DFT results

Q: What does rev-vdW-DF2 give for RuCp2 adsorbed on Ru(0001) precovered with 10.1 O per nm² (1.59 nm² cell) (remark: this method missed its lab check on clean surfaces)?
A: The surface binding energy of the adsorbate, E_b (negative if bound) is -1.02 eV and the E_ads − E_ads(clean surface), positive if weaker is 0.10 eV.